Computed values

crystal	symmetry	system	functional	remark	result
Ce3In	#221	+1.5% (110) biaxial strain	WC	-	DOS within ~0.2 eV of E_F 3.301 states/eV per atom; mean Fermi speed 1.208 10⁵ m/s; spin polarization near the Fermi level 35.57 %; max. atomic spin moment m_s 0.613 μB
TiSiCSn	P3m1	-	MS2	-	DOS within ~0.2 eV of E_F 0.607 states/eV per atom; mean Fermi speed 2.276 10⁵ m/s; spin polarization near the Fermi level 15.99 %; max. atomic spin moment m_s 0.206 μB
Co2ZrSi2	I4/mmm	+2% biaxial strain in the (001) plane, other dimensions held	r²SCAN	-	DOS within ~0.2 eV of E_F 0.503 states/eV per atom
VN	P63/mmc	-3% biaxial strain in the (0001) plane, other dimensions held	rSCAN	-	DOS within ~0.2 eV of E_F 0.358 states/eV per atom; mean Fermi speed 3.108 10⁵ m/s
CSi3	#156	+1.2% (0001) biaxial strain	r²SCAN	-	DOS within ~0.2 eV of E_F 0.097 states/eV per atom; strain energy E_s 3.454 meV/atom; average in-plane stress (σ_xx + σ_yy)/2 (tensile > 0) 3.008 GPa
Ti3Co3Ge2Si	#174	-	GGA-PBE	-	DOS within ~0.2 eV of E_F 0.767 states/eV per atom
HfBrCl	P4/nmm	-	GGA-PBE	-	DOS within ~0.2 eV of E_F 1.236 states/eV per atom
NbW3	#65	-	r²SCAN	-	DOS within ~0.2 eV of E_F 0.368 states/eV per atom; mean Fermi speed 7.574 10⁵ m/s
Bi	#129	P = 4.5 GPa	revPBE	-	DOS within ~0.2 eV of E_F 0.521 states/eV per atom; mean Fermi speed 13.69 10⁵ m/s
TaW7	C2/m	-2.25% biaxial strain in the (001) plane, other dimensions held	GGA-PBEsol	-	DOS within ~0.2 eV of E_F 0.394 states/eV per atom; strain energy E_s 38.87 meV/atom; average in-plane stress (σ_xx + σ_yy)/2 (tensile > 0) -18.04 GPa
Ge	#206	-	revPBE	-	DOS within ~0.2 eV of E_F 0.178 states/eV per atom
Zr4CN3	#65	-	RPBE	-	DOS within ~0.2 eV of E_F 0.289 states/eV per atom
NiRu	P4/mmm	on the lattice of NiFe	r²SCAN	-	DOS within ~0.2 eV of E_F 1.042 states/eV per atom; mean Fermi speed 4.727 10⁵ m/s; max. atomic spin moment m_s 0.000 μB
TaVCrC	#164	P = 12 GPa	GGA-PBE	-	DOS within ~0.2 eV of E_F 0.653 states/eV per atom
Nb4VC2N3	Cm	-3% biaxial strain in the (001) plane, other dimensions held	GGA-PBEsol	-	DOS within ~0.2 eV of E_F 0.443 states/eV per atom; strain energy E_s 48.33 meV/atom; average in-plane stress (σ_xx + σ_yy)/2 (tensile > 0) -26.86 GPa
CdHgTe2	P4/mmm	-	GGA-PBE	-	DOS within ~0.2 eV of E_F 0.454 states/eV per atom
MoP	I41md	-	GGA-PBEsol	-	DOS within ~0.2 eV of E_F 0.590 states/eV per atom; mean Fermi speed 4.088 10⁵ m/s
CuAlAsCl	#160	-	PBE+D3	doubtful	DOS within ~0.2 eV of E_F 0.151 states/eV per atom
LaCu4Ni	#65	-1% (001) biaxial strain	revPBE	-	DOS within ~0.2 eV of E_F 0.534 states/eV per atom
WMoIrPt	#25	+2% axial strain along [001] at fixed cross-section	revPBE	-	DOS within ~0.2 eV of E_F 0.521 states/eV per atom; mean Fermi speed 5.210 10⁵ m/s
TiTa	Cmmm	-	r²SCAN	-	DOS within ~0.2 eV of E_F 1.706 states/eV per atom; mean Fermi speed 3.574 10⁵ m/s
Ti2VCu3	P3m1	-	DFT-LDA	-	DOS within ~0.2 eV of E_F 0.884 states/eV per atom
MgBi	#187	+2% (0001) biaxial strain	DFT-LDA	-	DOS within ~0.2 eV of E_F 0.514 states/eV per atom; mean Fermi speed 9.879 10⁵ m/s; average in-plane stress (σ_xx + σ_yy)/2 (tensile > 0) -0.106 GPa
AuGaNI	#160	-	DFT-LDA	-	DOS within ~0.2 eV of E_F 0.322 states/eV per atom; mean Fermi speed 6.428 10⁵ m/s
Mn2CoNi	Fm-3m	at 6 GPa	GGA-PBEsol	doubtful	DOS within ~0.2 eV of E_F 0.753 states/eV per atom; spin polarization near the Fermi level 33.98 %
NbMoRu2	#123	-	GGA-PBEsol	-	DOS within ~0.2 eV of E_F 1.091 states/eV per atom
Ti3WC4	Pm-3m	-	GGA-PBE	-	DOS within ~0.2 eV of E_F 0.333 states/eV per atom
ZnSiN2	#187	-	r2SCAN+rVV10	-	DOS within ~0.2 eV of E_F 0.253 states/eV per atom; mean Fermi speed 5.172 10⁵ m/s
hcp Al	-	-	PBE+rVV10L	-	DOS within ~0.2 eV of E_F 0.415 states/eV per atom
Rh3Pb2S2	R-3m	-1% biaxial strain in the (0001) plane	GGA-PBEsol	-	DOS within ~0.2 eV of E_F 0.501 states/eV per atom; strain energy E_s 2.437 meV/atom; average in-plane stress (σ_xx + σ_yy)/2 (tensile > 0) -2.190 GPa
ReMn5Pt2	#38	-2.4% axial strain along [001] at fixed cross-section	SCAN	-	DOS within ~0.2 eV of E_F 0.461 states/eV per atom
TaSSe	#156	keeping the HfSSe lattice	DFT-LDA	-	DOS within ~0.2 eV of E_F 0.782 states/eV per atom; mean Fermi speed 3.707 10⁵ m/s